Computed values

- trisilylamine adsorbed on bare Ir(111), coverage 0.98 per nm², reacted: split into Si3NH3 (on Ir) and 6 × H (on Ir), 6 Si-H bonds opened: vdW-DF2 length of the shortest adsorbate-to-surface Si-Ir bond 2.36 Å